{"compound": "In2AlAsSb2", "space_group": "F222", "system": "+3% [001] uniaxial strain", "method": "DFT-PBEsol", "density of states within about 0.2 eV of the Fermi level [states/eV per atom]": 0.410, "energy relative to the unstrained cell [meV/atom]": 5.579, "uniaxial stress, positive in tension [GPa]": 2.451}
{"compound": "RhCo6Pt", "space_group": "P-6m2", "method": "PET-OMat-S (machine-learned potential)", "remark": "without LO-TO splitting", "top optical phonon [cm-1]": 253}
{"compound": "MgSn3C4N8", "space_group": "R-3m", "system": "on the lattice of MgZn3C4N8", "method": "DFT (LDA)", "density of states within about 0.4 eV of the Fermi level [states/eV per atom]": 0.084}
{"compound": "ordered Zn0.75Hg0.25Se", "space_group": "Pmm2", "system": "Pm ordering", "method": "DFT-HSE06", "lattice constant a [Å]": 4.100, "lattice constant b [Å]": 8.228, "lattice constant c [Å]": 5.828, "density [g/cm³]": 6.020, "mean distance to the nearest neighbour [Å]": 2.492}
{"compound": "Ta5W4Al", "space_group": "P4/mmm", "method": "EAM (force field)", "volume [Å³/atom]": 17}
{"compound": "MoIr2Co", "space_group": "Ama2", "system": "ε = +3% along [100], all other strain components zero", "method": "PET-OMat-S (machine-learned potential)", "energy relative to the unstrained cell [meV/atom]": 19.08, "uniaxial stress, positive in tension [GPa]": 14.30}
{"compound": "Mg2Zn2SiGeO8", "space_group": "Cm", "system": "at 16 GPa", "method": "TPSS", "calculated smallest direct gap [eV]": 2.413}
{"compound": "CoPd2RuGe8", "space_group": "C2", "method": "DFT-r2SCAN", "mean distance from the Ru site to its 9 nearest neighbours [Å]": 2.604}
{"compound": "CoNiAgSb4", "space_group": "C2/m", "system": "-0.5% biaxial strain parallel to (010)", "method": "DFT-r2SCAN", "density of states within about 0.4 eV of the Fermi level [states/eV per atom]": 0.508}
{"compound": "Pd2Cu3In2", "space_group": "C2/m", "method": "DFT-HSE06", "bulk modulus [GPa]": 117}
{"compound": "Hf2Mn3Ru", "space_group": "R-3m", "method": "DFT (LDA)", "net moment [μB/atom]": 0.1}
{"compound": "Ni5Al", "space_group": "P4/mmm", "method": "DFT-r2SCAN", "density of states within about 0.2 eV of the Fermi level [states/eV per atom]": 1.010, "spin polarisation near the Fermi level [%]": -62.59, "largest spin moment on one atom [μB]": 0.633}